Calculated properties

When BaCa2MgSi2O8 (P-3) is calculated with r²SCAN0, the calculated largest energy gap near the Fermi level is 8.167 eV and the calculated HOMO-LUMO gap is 8.167 eV.
When Y2RuF2 (100) (I4/mmm) (5.2 Å thick film) is calculated with vdW-DF-C09, the vacuum work function is 2.63 eV.